* cubic HfZr$_3$CN$_3$ (Pm$\bar{3}$m): GGA-PBEsol cell parameter a 4.569 angstrom, mass per unit volume 8.814 g cm⁻³, mean nearest-neighbor separation 2.284 angstrom